Computed values

crystal & space group & system & theory & remark & result \\
\hline
cadmium zinc telluride (Cd3ZnTe4) & No. 25 & - & Stillinger-Weber (force field) & without LO-TO splitting & maximum zone-center phonon frequency (no LO-TO splitting) 258 cm⁻¹ \\
Si2Ge3C & No. 44 & +1% biaxial strain in the (001) plane & r²SCAN & - & lowest zone-centre optic mode frequency (negative when imaginary) 108.4 cm⁻¹ \\
Mg2La3In intermetallic & No. 123 & - & r2SCAN+rVV10 & - & E_form -0.28 eV atom⁻¹ \\
ZnO2 (zinc peroxide) & No. 205 & +1% biaxial strain in the (110) plane & r2SCAN+D4 & - & total (electronic + ionic) dielectric constant 10.0 \\
KICl & No. 1 & - & MS0 & doubtful: it includes the strain energy of another functional's geometry & mixing energy relative to KCl2 and KI2 in the C2/m structure -34.65 meV atom⁻¹ \\
AsSeBr & No. 11 & - & HSE06+D3 & - & volumetric mass density 4.768 g/cc; average nearest-neighbour interatomic distance 2.569 Å; cell parameter a 6.468 Å; b-axis lattice constant 3.779 Å; unit-cell parameter c 6.664 Å; ∠(a, c) of the conventional cell 91.41 deg \\
AuInSn & P42/mmc & - & HSE06 & - & density of states N(E) averaged over approximately E_F ± 0.2 eV 0.368 states/eV per atom \\
HfS3 (hafnium trisulfide) & No. 11 & +1.8% shear strain between [100] and [010] & rVV10 & - & lowest zone-centre optic mode frequency (negative when imaginary) 68.16 cm⁻¹ \\
SnZr3STe7 & P3m1 & -3.6% biaxial strain in the (0001) plane & rVV10 & - & lowest zone-centre optic mode frequency (negative when imaginary) 12.84 cm⁻¹ \\
FrKF2 & R-3m & - & GGA-PBEsol & - & shear modulus (VRH average) 13.41 GPa; E_VRH 34.56 GPa; second-order elastic constant C11 43.98 GPa; second-order elastic constant C12 17.81 GPa; second-order elastic constant C13 20.06 GPa \\
gallium aluminum nitride (Ga2AlN3) & No. 36 & - & r²SCAN & - & lowest zone-centre optic mode frequency (negative when imaginary) 158.8 cm⁻¹; orientation-averaged phonon thermal conductivity at 300 K 119.8 W/m-K; isotropic average of the lattice thermal conductivity tensor at 300 K in the absence of isotopic disorder 127.1 W/m-K \\
tantalum niobium selenide (TaNb3Se2) & No. 99 & +1.5% biaxial strain in the (001) plane & vdW-DF-cx & - & density of states N(E) averaged over approximately E_F ± 0.2 eV 0.561 states/eV per atom; strain-induced change in total energy 9.156 meV atom⁻¹; mean biaxial stress (tension positive) 5.166 GPa \\